Calculated properties

SrHN (space group Cmcm); PBEsol (remark: doubtful); mean electronic relative permittivity: 4.529; long-wavelength refractive index (mean over directions): 2.128
ordered TaAs0.4P0.6 (space group P-6m2); PBEsol (remark: doubtful); resistivity from phonons at 300 K (in the basal plane): 28.88 μΩ cm; resistivity from phonons at 300 K (along c): 13.87 μΩ cm; electron-phonon coupling constant λ: 0.071; electrons' mean free path at 300 K: 27.02 nm
Tl2At3 (space group I41/amd); PET-MAD-S 1.6 (machine-learned potential); formation energy: -0.7 eV per atom
TaYN2O (space group Pmc21); PBEsol; lowest optical phonon at the zone centre (negative if imaginary): 88.87 cm⁻¹; mean electronic relative permittivity: 8.882; long-wavelength refractive index (mean over directions): 2.980
2H-SiC, [1-100] axis strained uniaxially by +1.2%; HSE06; computed band gap: 3.2 eV [experiment: unstrained SiC (2H, P63mc): band gap = 3.33 eV (indirect)]
InGeS (space group P4/nmm); AM05+U; density of states within about 0.2 eV of the Fermi level: 0.361 states/eV per atom
Ba3CuAg2O6 (space group C2/m); HSE06; volume: 16 Å³ per atom
Cs3Fr3H2Cl4 (space group C2/m); PET-MAD-S 1.6 (machine-learned potential); shear modulus (Hill average): 5.22 GPa; Young's modulus (Hill average): 13.41 GPa; Poisson's ratio (Hill average): 0.284; longitudinal speed of sound in a polycrystal: 2.041 km/s; transverse speed of sound in a polycrystal: 1.121 km/s; elastic Debye temperature: 108.5 K
Ti3S4Se2 (space group P3m1); rVV10; formation energy: -1.3 eV per atom
Al4TaTi3 (space group C2/m); LDA; volume: 15 Å³ per atom
HgMgSiGeAs4 (space group I-4); HSE06; highest zone-centre vibration of the computed cell: 387.9 cm⁻¹; energy of mixing from MgHgSi2As4 and MgHgGe2As4 in the I-4 structure: -0.119 meV/atom
Fr5CuO2Te (space group P4/mmm), -3% biaxial strain in the (110) plane; PBEsol; volume: 37 Å³ per atom
AlHgSBr (space group P3m1); r²SCAN; volume: 28 Å³ per atom
MgSbAs (space group Pna21); r²SCAN; density: 3.945 g/cm³; mean distance to the nearest neighbour: 2.605 Å; lattice constant a: 10.56 Å; lattice constant b: 5.938 Å; lattice constant c: 5.933 Å; mean distance from Sb to its 4 nearest neighbours: 2.741 Å
LiCsTe (space group P4/nmm); PET-OMAD-S (machine-learned potential); shear modulus (Hill average): 7.90 GPa; Young's modulus (Hill average): 20.36 GPa; elastic constant C11: 32.07 GPa; elastic constant C12: 7.31 GPa; elastic constant C13: 10.31 GPa; elastic constant C33: 24.59 GPa
LuLa3O6 (space group P3m1), [0001] axis strained uniaxially by +1.2%; r²SCAN; volume: 16 Å³ per atom
CaSr2BaTe4 (space group P2/m), biaxially strained by +0.5% in the (100) plane; rev-vdW-DF2; volume: 38 Å³ per atom
GaAlIn2Te4 (space group C2); PET-MAD-S 1.6 (machine-learned potential) (remark: doubtful: it relaxed to a cell whose proportions differ from the given one's by over 8%); volume: 33 Å³ per atom
Ag2Ga3 (space group P-3m1); r²SCAN; density: 7.550 g/cm³; mean distance to the nearest neighbour: 2.648 Å; lattice constant a: 4.418 Å; lattice constant c: 5.528 Å; mean distance from the Ga site to its first shell of neighbours: 2.902 Å
In4HgAs4Se (space group R3m); PBEsol; formation energy: -0.2 eV per atom
TiSiC2 (space group P63mc); LDA (remark: doubtful: it includes the strain energy of another functional's geometry); formation energy: -0.1 eV per atom
PtSnS2Se2 (space group P-3m1), biaxially strained by +1% in the (0001) plane; r2SCAN+rVV10; volume: 23 Å³ per atom
Ca4Cu4Sb3As (space group I4mm); r²SCAN; density of states within about 0.4 eV of the Fermi level: 0.101 states/eV per atom; highest zone-centre vibration of the computed cell: 210.3 cm⁻¹; energy of mixing from CaCuAs and CaCuSb in the P4/nmm structure: 4.262 meV/atom
Ti4CN3 (space group Pmmm); PBEsol (remark: without LO-TO splitting); highest zone-center phonon frequency: 660 cm⁻¹
MgZrIrCo (space group F-43m), -1.5% biaxial strain in the (110) plane; HSE12; computed band gap: 0.0 eV
Ni2Sr2Si5Ge (space group Amm2), P = 2 GPa; MACE-MPA-0 (machine-learned potential); lowest optical phonon at the zone centre (negative if imaginary): 103.5 cm⁻¹
Sb3AlSe2S2Te2 (space group Cm); PET-OMat-S+D3(BJ) (machine-learned potential); bulk modulus: 28 GPa
InSc2N (space group C2/m); optB86b-vdW; density of states within about 0.4 eV of the Fermi level: 0.534 states/eV per atom
LaInTe2 (space group R3m), +2% uniaxial strain along [11-20]; PBEsol; computed smallest direct gap: 1.202 eV
ZnCdSSe (space group P3m1), biaxially strained by -1.6% in the (0001) plane; PET-MAD-S 1.6 (machine-learned potential); volume: 24 Å³ per atom
Zn3Mg3GeO8 (space group C2/m); MACE-MPA-0 (machine-learned potential); volume: 11 Å³ per atom
Pt4YMg (space group F-43m); HSEsol; density of states within about 0.2 eV of the Fermi level: 0.344 states/eV per atom; shear modulus (Hill average): 68.22 GPa; Young's modulus (Hill average): 182.7 GPa; elastic constant C11: 257.1 GPa; elastic constant C12: 155.0 GPa; elastic constant C44: 82.84 GPa